Simulation summary

Within r²SCAN+rVV10, a C atom (in CF; bonded to F, and to 4 W of the surface) of reacted CF2 (split into CF (on W) and F (on W)) on bare W(110) (coverage 0.88 per nm²) (remark: other products may be lower) is found to have a d(C–F) of 1.36 Å, a closest C–W contact distance to the surface of 2.09 Å, a length of the longest bond from carbon to surface tungsten of 2.51 Å and a height h above the top non-H atom of the adsorbate-free slab of 1.3 Å.

Within r²SCAN+rVV10, a C atom (bonded to 3 F, and to Ru of the surface) of intact adsorbed CF3 on Ru(0001) with one hcp-bound O atom per four top-layer Ru atoms (2×2 periodicity) (coverage 0.99 per nm²) is found to have a d(C–F) of 1.37 Å, an adsorbate–surface C–Ru bond length of 2.12 Å and a height h above the top non-H atom of the adsorbate-free slab of 0.9 Å.

A C atom (in CF2; bonded to 2 F, and to F and Si of the surface) of reacted CF2 (turned into CF3 (with F from the slab, on Si)) on α-cristobalite SiO2(101) surface with 4.9 F atoms per nm² (coverage 0.61 per nm²) was studied in r²SCAN+rVV10 (remark: other products may be lower), where its d(C–F) equals 1.35 Å, its adsorbate–surface C–F bond length equals 1.36 Å, its adsorbate–surface C–Si bond length equals 1.91 Å and its height h above the top non-H atom of the adsorbate-free slab equals 0.3 Å.